DFT results

| Formula | Symmetry | System | Theory | Remark | Electron affinity (EA) [eV] | experiment |
|---|---|---|---|---|---|---|
| chalcopyrite MgSnAs2 | - | (110) surface plane, 6.5-Å-thick slab | HSE06@PBE | - | 4.44 | - |
| silver gallium telluride | #122 | (110) surface plane, 11.1-Å-thick slab | DFT (PBEsol) | - | 3.96 | - |
| copper silver bromide CuAgBr2 | #160 | (11-20) surface plane, 6.1-Å-thick slab | DFT (PBEsol) | - | 4.12 | - |
| AgO4I | #121 | (110) surface plane, 3.7-Å-thick slab | DFT (PBEsol) | - | 5.95 | - |
| gamma-TaNO | - | (001) surface plane, 6.4-Å-thick slab | DFT (PBEsol) | - | 4.18 | - |
| indium aluminum phosphide In2Al3P5 | #44 | (100) surface plane, 4.0-Å-thick slab | DFT (PBEsol) | - | 3.87 | - |
| GaAl3Sb4 | R3m | (11-20) surface, 4.4 Å film | DFT (PBEsol) | - | 3.79 | - |
| WSSe | #8 | sheet, thickness 1 layer | PBE+D3(BJ) | doubtful | 3.98 | - |
| orthorhombic lanthanum indate | - | (100) surface plane, 11.9-Å-thick slab | DFT (PBEsol) | - | 3.54 | - |
| indium scandium sulfide InScS3 | #194 | (10-10) surface plane, 14.4-Å-thick slab | DFT-LDA | - | 5.02 | - |
| Ge2TeSe | #26 | sheet, 2L | DFT-LDA | doubtful: the cells may differ in a second way, such as a distortion that only some of them made, so their differences needn't come from the stated change | 3.99 | - |
| Bi3SbS3Te3 | - | sheet | RPBE | doubtful | 4.76 | - |
| LaAlO3 | I4/mcm | (100) surface, 8.1 Å film | HSE06@PBE | - | 1.74 | - |
| indium scandium nitride InSc2N3 | #156 | (11-20) surface plane, 3.4-Å-thick slab | DFT (PBE) | - | 2.01 | - |
| CaMgGe | F-43m | (110) surface, 4.8 Å film | DFT (PBE) | - | 2.72 | - |
| Nb2AsP | Imm2 | (010) surface, 3.4 Å film | DFT (r2SCAN) | - | 4.78 | - |
| SnSSe | #8 | sheet, 2L | PBE+D3(BJ) | doubtful | 5.15 | - |
| GST | #8 | (010) surface plane, 12.2-Å-thick slab | DFT (PBE) | - | 4.04 | - |
| indium gallium oxide InGaO3 | #148 | (0001) surface plane, 4.7-Å-thick slab | PBE+D3 | - | 4.00 | - |
| Sn2STe | #8 | (010) surface plane, 4.3-Å-thick slab | hybrid DFT (HSE06) | - | 3.48 | - |
| SrCa2F6 | Immm | (110) surface, 6.5 Å film | DFT (PBE) | - | 1.46 | - |
| Sn2SiGe3 | #156 | (11-20) surface plane, slab thickness 4.2 Å, H-passivated | WC | - | 3.21 | - |
| CdHgSTe | #156 | (11-20) surface plane, 8.7-Å-thick slab | DFT (PBE) | - | 4.34 | - |
| WMoSSe3 | Cm | sheet, 2 layers | DFT (PBE) | doubtful | 4.09 | - |
| titanium disulfide | - | sheet | DFT (r2SCAN) | - | 6.04 | - |
| Si3C2Ge | C2 | (100) surface, 14.9 Å film | HSE06@PBE | - | 4.73 | - |
| bismuth telluride | #166 | sheet, 2L | r²SCAN+D4 | - | 4.34 | Bi2Te3 (R-3m): electron affinity = 5.2 eV |
| SiGe | #119 | (100) surface plane, slab thickness 3.9 Å, H-passivated | DFT (PBE) | - | 2.91 | - |
| dibasic lead sulfate (Pb3SO6) | #11 | sheet, 2L | DFT (r2SCAN) | - | 3.52 | - |
| indium aluminum arsenide InAl2As3 | #156 | (11-20) surface plane, 4.1-Å-thick slab | WC | - | 3.56 | - |
| MoSeTe | - | neutral Te_{Se} (site 1 of 2) in a sheet, supercell of 36 atoms | optB88-vdW | doubtful | 4.93 | - |
| BiSbSeTe2 | #12 | sheet, thickness 1 layer | DFT-LDA | - | 4.63 | - |